Calculated properties

| formula | theory | electron injection barrier [eV] | experimental value |
|---|---|---|---|
| Ag(001) bonded to SiO2(100) (rutile structure) | r2SCAN+rVV10 with HSE06 band edges | 2.02 | Ag on SiO2 (amorphous): Schottky barrier for electrons 4.2 eV (film, relative to Al barrier set at 3.2 eV, MOS flat-band voltage) |